DFT results

With LAK on r2SCAN geometries, we obtain for an O atom (bonded to 2 In and 1 Ga; 3.46 Å from the defect) at an O vacancy with one H 2.8 Å away (charge -1; as H on metal; the missing O was bonded to 2 In and 2 Ga; the metals nearest to the vacant site are In at 1.8 Å, Ga at 1.9 Å, In at 2.2 Å, Ga at 2.5 Å and Ga at 3.6 Å) in a-InGaO (In:Ga = 2:1) (remark: such values missed their lab check; a learned potential made the glass; metals trap two of the electrons, and in HSE06 such forms are almost never as stable as charge +1; includes a lasting rearrangement of the glass) a ¹⁷O C_Q of 5.35 MHz.

Calculations on an O atom (bonded to 4 In; 3.80 Å from the defect) at an O vacancy (charge 0; the missing O was bonded to 4 In; nearest metals In at 1.7 Å, In at 2.2 Å, In at 2.4 Å, In at 2.8 Å and In at 3.3 Å) in a-InGaO (In:Ga = 3:1) with LAK on r2SCAN geometries (remark: such values missed their lab check; a learned potential made the glass; it may ionize in a larger cell) yield a ¹⁷O C_Q of -2.53 MHz.

With HSE06 on r2SCAN geometries, we obtain for an O atom (bonded to 3 In and 1 Zn; 2.77 Å from the defect) at interstitial H (charge -1; as H on metal; nearest metals Zn at 1.9 Å, In at 1.9 Å, In at 2.1 Å, In at 3.1 Å and In at 3.2 Å) in amorphous indium gallium zinc oxide with an atomic ratio of In:Ga:Zn = 3:1:1 (remark: such values missed their lab check; a learned potential made the glass; usually not the lowest form at this charge; includes a lasting rearrangement of the glass) a ¹⁷O C_Q of 2.82 MHz.

Calculations on an O atom (bonded to 2 In and 1 Ga at 1.83 to 2.29 Å) in amorphous In-Ga-Zn oxide (In:Ga:Zn = 1:1:2) (defect-free, quenched sample 8) with r2SCAN with semicore states (remark: such values missed their lab check; a learned potential made the glass) yield a ¹⁷O C_Q of 4.78 MHz.

Calculations on an O atom (bonded to 1 In and 2 Zn; 2.73 Å from the defect) at interstitial H (charge -1; as a hydroxyl; nearest metals Zn at 2.5 Å, Zn at 2.6 Å, Ga at 2.7 Å, In at 2.7 Å and In at 2.8 Å) in amorphous In-Ga-Zn oxide (In:Ga:Zn = 5:1:6) with LAK on r2SCAN geometries (remark: such values missed their lab check; a learned potential made the glass; it may ionize in a larger cell; metals trap two of the electrons, and in HSE06 such forms are almost never as stable as charge +1; includes a lasting rearrangement of the glass) yield a ¹⁷O C_Q of 4.05 MHz.

Calculations on an O atom (bonded to 3 Ga at 1.86 to 1.94 Å) (the higher in coupling of 2 such) in glassy Ga₂O₃ (pristine, quenched model 6) with r2SCAN with semicore states (remark: such values missed their lab check; a learned potential made the glass) yield a ¹⁷O C_Q of 6.11 MHz.

Calculations on an O atom (bonded to 1 In and 2 Ga; 3.49 Å from the defect) at interstitial H (charge +1; as a hydroxyl; nearest metals Ga at 2.3 Å, Ga at 2.4 Å, Ga at 2.7 Å, Ga at 2.8 Å and In at 2.9 Å) in a-InGaO (In:Ga = 1:1) with LAK on r2SCAN geometries (remark: such values missed their lab check; a learned potential made the glass) yield a ¹⁷O C_Q of 5.66 MHz.

Calculations on an O atom (bonded to 2 In and 2 Ga; 2.70 Å from the defect) at an O vacancy (charge 0; the missing O was bonded to 3 Ga; nearest metals Ga at 1.5 Å, Ga at 2.0 Å, Ga at 2.1 Å, In at 3.5 Å and Ga at 3.7 Å) in a-InGaO (In:Ga = 1:5) with r2SCAN (remark: such values missed their lab check; a learned potential made the glass) yield a ¹⁷O C_Q of -4.32 MHz and a quadrupolar asymmetry parameter ηQ of 0.51.

With r2SCAN with semicore states, we obtain for an O atom (bonded to 1 In and 2 Ga at 1.90 to 2.10 Å) in amorphous In-Ga oxide (In:Ga = 1:2) (defect-free, quenched sample 4) (remark: such values missed their lab check; a learned potential made the glass) a ¹⁷O C_Q of 5.34 MHz.

Calculations on an O atom (bonded to 4 In; 3.11 Å from the defect) at interstitial H (charge +1; as a hydroxyl; nearest metals Zn at 2.3 Å, Zn at 2.5 Å, In at 2.8 Å, In at 2.8 Å and In at 3.0 Å) in a-InZnO (In:Zn = 1:3) with HSE06 on r2SCAN geometries (remark: such values missed their lab check; a learned potential made the glass; includes a lasting rearrangement of the glass) yield a ¹⁷O C_Q of -2.11 MHz.

Calculations on an O atom (bonded to 3 Ga; 2.70 Å from the defect) at interstitial H (charge -1; as a hydroxyl; nearest metals Ga at 2.5 Å, Ga at 2.5 Å, Ga at 2.7 Å, Ga at 2.9 Å and Zn at 2.9 Å) in amorphous In-Ga-Zn oxide (In:Ga:Zn = 1:4:1) with LAK on r2SCAN geometries (remark: such values missed their lab check; a learned potential made the glass; metals trap two of the electrons, and in HSE06 such forms are almost never as stable as charge +1; includes a lasting rearrangement of the glass) yield a ¹⁷O C_Q of 3.91 MHz.

Calculations on an O atom (bonded to 2 In, 1 Ga and 1 Zn; to 3 In, 1 Ga and 1 Zn without the defect; 2.70 Å from the defect) at an O vacancy holding two H (charge 0; as two H on metals; the missing O was bonded to 1 In, 2 Ga and 1 Zn; nearest metals Ga at 1.7 Å, Zn at 1.8 Å, In at 2.2 Å, Ga at 3.1 Å and In at 3.7 Å) in amorphous In-Ga-Zn oxide (In:Ga:Zn = 2:1:1) with r2SCAN (remark: such values missed their lab check; a learned potential made the glass) yield a ¹⁷O C_Q of 3.08 MHz and a quadrupolar asymmetry parameter ηQ of 0.43.

With HSE06 on r2SCAN geometries, we obtain for an O atom (bonded to 4 In; 2.56 Å from the defect) at an O vacancy with one H 2.8 Å away (charge -1; as H on metal; the missing O was bonded to 4 In; the metals nearest to the vacant site are In at 1.8 Å, In at 2.1 Å, In at 2.1 Å, In at 2.6 Å and In at 3.7 Å) in glassy In₂O₃ (remark: such values missed their lab check; a learned potential made the glass; it may ionize in a larger cell; metals trap two of the electrons, and in HSE06 such forms are almost never as stable as charge +1) a ¹⁷O C_Q of -3.39 MHz.

Calculations on an O atom (bonded to 4 Zn; 3.56 Å from the defect) at interstitial H (charge -1; as a hydroxyl; nearest metals Zn at 2.4 Å, Zn at 2.4 Å, Ga at 2.5 Å, Zn at 2.9 Å and Zn at 3.1 Å) in a-GaZnO (Ga:Zn = 1:2) with r2SCAN (remark: such values missed their lab check; a learned potential made the glass; metals trap two of the electrons, and in HSE06 such forms are almost never as stable as charge +1; includes a lasting rearrangement of the glass) yield a ¹⁷O C_Q of 2.48 MHz and a quadrupolar asymmetry parameter ηQ of 0.88.

With r2SCAN with semicore states, we obtain for an O atom (bonded to 4 Zn at 1.93 to 2.02 Å) in amorphous Ga-Zn oxide (Ga:Zn = 1:5) (defect-free, quenched sample 5) (remark: such values missed their lab check; a learned potential made the glass) a ¹⁷O C_Q of 1.91 MHz.

With r2SCAN with semicore states, we obtain for an O atom (bonded to 3 In and 1 Zn at 2.04 to 2.26 Å) in amorphous In-Ga-Zn oxide (In:Ga:Zn = 3:2:1) (defect-free, quenched sample 6) (remark: such values missed their lab check; a learned potential made the glass; the sign means little, as η is near 1) a ¹⁷O C_Q of 1.91 MHz.